First-principles data

formula & symmetry & system & functional & remark & result \\
\hline
anti-CdCl2-type Cs$_2$O(11$\bar{2}$0) & - & 10.3 Å slab & DFT (PBEsol) & - & ionisation energy 2.27 eV \\
alpha-Sr2VO4 & I4/mmm & (001) surface, 12.6 Å film & r2SCAN+rVV10 & doubtful: it includes the strain energy of another functional's geometry & E$_{surf}$ 0.88 J/m² \\
TaNbSi2C4 & P3m1 & neutral Nb-on-Si antisite (site 1 of 2), 32-atom cell & DFT (PBEsol) & - & density of states N(E) averaged over approximately E$_F$ ± 0.4 eV 0.361 states/eV per atom \\
ordered Cs$_{0.25}$Rb$_{0.75}$Au & Im$\bar{3}$m & - & DFT (r2SCAN) & - & crystal density 6.832 g cm⁻³; average nearest-neighbour interatomic distance 3.595 Å; a-axis length 8.302 Å; average distance from Cs to its 8 nearest neighbors 3.595 Å; average distance from Rb to its 8 nearest neighbors 3.595 Å \\
GeSiCSn(11$\bar{2}$0) & P3m1 & 5.6 Å slab & DFT (PBEsol) & - & density of states N(E) averaged over approximately E$_F$ ± 0.2 eV 0.330 states/eV per atom \\
Bi$_3$SbSe$_3$Te$_3$ & - & 2D sheet & revPBE & doubtful & EA 4.67 eV \\
Na$_3$AsS$_2$Se$_2$ & P2$_1$ & - & revTPSS & - & hole eff. mass (directional harmonic avg.) 0.849 m0 \\
Ga$_4$Al$_2$P$_5$N & C2 & Zn on the Al site, 1 out of 6 & DFT (PBEsol) & - & energy of substitution 1.57 eV \\
ordered Sb$_2$S$_{1.5}$Te$_{1.5}$ & Cm & 2D sheet, thickness of 3 layers & PBE+D3(BJ) & doubtful & EA 5.58 eV \\
NbMoSe4 & P-6m2 & - & DFT (PBE) & - & density of states N(E) averaged over approximately E$_F$ ± 0.4 eV 0.397 states/eV per atom \\
ordered Hf$_{0.5}$Zr$_{0.5}$O$_2$ & C2/m & - & DFT (r2SCAN) & - & heat of formation -3.73 eV atom⁻¹ \\
SnSi$_5$(010) & Imm2 & slab thickness 11.9 Å, H-passivated & HSE06@PBE & - & ionisation energy 4.62 eV \\
Ca2TiSnO6 & R3 & - & rigid-ion Morse (force field) & - & Hill shear modulus 68.22 GPa; E$_{VRH}$ 176.6 GPa; highest Γ-point phonon frequency of the simulation cell 761.6 1/cm; alloy formation enthalpy from the R$\bar{3}$ parent compounds CaTiO$_3$ and CaSnO$_3$ 2.327 meV atom⁻¹; ν$_H$ 0.294; longitudinal sound velocity v$_l$ (polycrystalline) 7.271 km/s \\
L10 NiFe(110) & - & 7.0 Å slab & DFT (PBEsol) & - & density of states N(E) averaged over approximately E$_F$ ± 0.2 eV 1.091 states/eV per atom; spin polarization P close to the Fermi level -64.36 %; maximum site-projected spin moment 2.912 Bohr magnetons \\
PtPdSi & F$\bar{4}$3m & neutral Si-on-Pt antisite defect, 24-site supercell & DFT (PBE) & doubtful & density of states N(E) averaged over approximately E$_F$ ± 0.4 eV 0.469 states/eV per atom \\
NiCuAl3 & P-3m1 & (11-20) surface, 6.1 Å film & SevenNet-l3i5 (machine-learned potential) & - & E$_{surf}$ 1.32 J/m² \\